DFT results

Task: estimate the DFT (r2SCAN) result for Pd15MoSe32 in P-1.
Answer: energy of formation -0.30 eV per atom

Task: estimate the r²SCAN+rVV10 result for Ag12Zn11In12WSe36 in Cm.
Answer: energy of formation -0.53 eV per atom

Task: estimate the DFT (r2SCAN) result for Al₅Pd₂Zr in I4/mmm.
Answer: energy of formation -0.73 eV per atom

Q: What does DFT (r2SCAN) give for CsBC₂F₈ in P2₁/m?
A: The energy of formation is -2.16 eV per atom.

Q: What does HSEsol give for BiAl2Se4 in P4/nnc?
A: The energy of formation is -0.85 eV per atom.

Task: estimate the DFT (r2SCAN) result for ZnFe in P4/nmm.
Answer: energy of formation 0.03 eV per atom

Task: estimate the r²SCAN+rVV10 result for Ta₂MgO₆ in Pm3̄.
Answer: energy of formation -3.04 eV per atom

Task: estimate the r²SCAN+rVV10 result for zinc-blende VAs.
Answer: energy of formation -0.10 eV per atom

Q: What does DFT (r2SCAN) give for NpNa₄Se₅ in I4/m?
A: The energy of formation is -1.26 eV per atom.

Q: What does DFT (r2SCAN) give for Sc₂LiO in R3̄m?
A: The energy of formation is -1.47 eV per atom.

Task: estimate the DFT (r2SCAN) result for VZrHf₁₄O₃₂ in P1.
Answer: energy of formation -3.71 eV per atom

Task: estimate the DFT (r2SCAN) result for ArEr₉Ni₁₈Al₂₇ in P6/mmm (spin-restricted).
Answer: energy of formation -0.59 eV per atom

Experimentally, AlLiH4 (P21/c) has a formation enthalpy of -116.3 kJ/mol (298.15 K).
Task: estimate the hybrid DFT (HSE06) result for α-AlLiH₄ in P2₁/c.
Answer: energy of formation -0.18 eV per atom

Q: What does DFT (r2SCAN) give for Sc11Ir4 in Fm-3m?
A: The energy of formation is -0.75 eV per atom.

Task: estimate the r²SCAN+rVV10 result for AlAuSe₂ in P4₂/m.
Answer: energy of formation -0.58 eV per atom

Task: estimate the r²SCAN+rVV10 result for Ag2Al2Te3Se in C2.
Answer: energy of formation -0.47 eV per atom

Q: What does r²SCAN+rVV10 give for CdSb₂ in I4₁22?
A: The energy of formation is -0.04 eV per atom.

Task: estimate the DFT (r2SCAN) result for Ta₄H₃Se₂S₆ in P6̄m2.
Answer: energy of formation -1.00 eV per atom

Task: estimate the DFT (r2SCAN) result for Nb₂Y₅O₁₂ in P1̄.
Answer: energy of formation -3.59 eV per atom

Task: estimate the DFT (r2SCAN) result for Sn₃Rh in Cmce.
Answer: energy of formation -0.27 eV per atom

Q: What does hybrid DFT (HSE06) give for α-Co₂P₂O₇?
A: The energy of formation is -2.11 eV per atom.

Task: estimate the r²SCANh result for Sn8O8(SO4)7(SeO4) in C2.
Answer: energy of formation -1.46 eV per atom

Task: estimate the r²SCAN+rVV10 result for Sr2OTe in P4/nmm.
Answer: energy of formation -2.54 eV per atom

Q: What does r²SCAN+D4 give for HfIrTe4 in Pmn21?
A: The energy of formation is -0.64 eV per atom.